DFT results

Co2Si3 [P-3m1], (0001) surface, 18.5 Å film by PBEsol -> density of states within about 0.2 eV of the Fermi level 0.375 states/eV per atom, spin polarisation near the Fermi level 17.95 %, largest spin moment on one atom 0.376 μB
hexagonal ordered Ba0.5Ca0.5As [P-6m2] by r2SCAN -> computed band gap 0.21 eV
tetragonal Li2BaGeO4(100) surface [I-42m], t_film = 5.4 Å by BEEF-vdW -> ionization energy 5.71 eV
tetragonal VFePt2 [P4/mmm], neutral vanadium antisite on the Fe site, supercell size: 32 atoms by r2SCAN (remark: doubtful) -> density of states within about 0.4 eV of the Fermi level 0.593 states/eV per atom, spin polarisation near the Fermi level -42.69 %, net spin moment of the cell 8.661 μB, largest spin moment on one atom 3.250 μB
tetragonal Zr2TiSn [P4/mmm], neutral Ti antisite on the Sn site, 32-atom host supercell, chemical potentials taken from the elemental phases by PBEsol -> formation energy 1.55 eV
rock-salt ZrN [Fm-3m], V substituting for Zr, 6.25% V by PBEsol -> density of states within about 0.4 eV of the Fermi level 0.341 states/eV per atom, spin polarisation near the Fermi level 4.67 %, net spin moment of the cell 1.073 μB, largest spin moment on one atom 1.009 μB
tetragonal Zr5Ru [P4/mmm], Ti on the Zr site (site 3 of 3), 1/20 substitution by PET-MAD-S 1.6 (machine-learned potential) -> substitution energy 0.18 eV
CaYPt2 [P4/mmm], (110) surface, 9.8 Å film by MS-PBEl (remark: doubtful: it includes the strain energy of another functional's geometry) -> surface energy 0.95 J/m²